Calculated properties

formula, symmetry, case, theory, remark, result
cubic boron arsenide, F-43m, Si(i), DFT-r2SCAN, -, "Q_Bader(Si), q = +2 1.17 e; Q_Bader(Si), q = 0 1.35 e; Q_Bader(Si), q = -1 2.00 e"
"amorphous-phase SiO2, θ(F) = 4.1 nm⁻²", -, "top Si atom (originally bonded to 3 O and 1 F) carrying 1 NMe2 (the surface has 1 F fewer), simulation cell with a 1.45 nm² cross-section parallel to the surface", r²SCAN+rVV10, a state may be metastable; one patch of a glass that a learned potential made, "Bader charge on Si 3.33 e; total ligand charge by Bader partitioning -0.76 e; outward displacement of the Si atom 0.02 Å; d_min(Si–surface) 1.62 Å; remaining surface coordination of the Si atom, ligands excluded 3"
cubic SrTiO3, Pm-3m, interstitial Si, DFT-r2SCAN, -, "Q_Bader(Si), q = +4 3.26 e"
zincblende cadmium sulfide, F-43m, Si(i), DFT-r2SCAN, the guest may have taken a host atom's site, "Q_Bader(Si), q = +4 2.67 e; Q_Bader(Si), q = +2 1.78 e"
corundum-type gallium oxide, -, Si(i), DFT-r2SCAN, -, "Q_Bader(Si), q = +4 3.32 e; Q_Bader(Si), q = +2 2.33 e"
3R-molybdenum disulfide, R3m, Si(i), r²SCAN+rVV10, -, "Q_Bader(Si), q = +2 1.52 e; Q_Bader(Si), q = 0 1.50 e"
wurtzite aluminum nitride, P63mc, Si(i), DFT-r2SCAN, this charge state isn't settled, "Q_Bader(Si), q = 0 -0.06 e"
wurtzite beryllium oxide, P63mc, Si(i), DFT-r2SCAN, -, "Q_Bader(Si), q = +4 3.34 e; Q_Bader(Si), q = +2 1.77 e; Q_Bader(Si), q = 0 0.10 e; Q_Bader(Si), q = -1 -0.52 e; Q_Bader(Si), q = -2 -1.28 e; Q_Bader(Si), q = -4 -2.93 e"
InAl7N8, Cm, "interstitial Si, an ordered alloy", DFT-r2SCAN, -, "Q_Bader(Si), q = +2 1.59 e; Q_Bader(Si), q = -1 -0.57 e; Q_Bader(Si), q = -2 -1.14 e"
tetragonal lead titanate, P4mm, Si(i), DFT-r2SCAN, -, "Q_Bader(Si), q = +4 3.12 e"
orthorhombic tantalum(V) nitride, -, "Si(N), Wyckoff position 8f, coordinated by 4 Ta at 2.12 Å on average", DFT-r2SCAN, this charge state isn't settled, "Q_Bader(Si), q = +7 3.13 e; Q_Bader(Si), q = +5 3.17 e; Q_Bader(Si), q = +3 2.12 e; Q_Bader(Si), q = +1 0.99 e; Q_Bader(Si), q = -1 1.01 e"
alpha-aluminum fluoride, R-3c, Si(F), DFT-r2SCAN, -, "Q_Bader(Si), q = +3 1.81 e; Q_Bader(Si), q = +2 1.07 e; Q_Bader(Si), q = +1 0.34 e; Q_Bader(Si), q = 0 -0.55 e; Q_Bader(Si), q = -1 -1.16 e; Q_Bader(Si), q = -2 -1.88 e"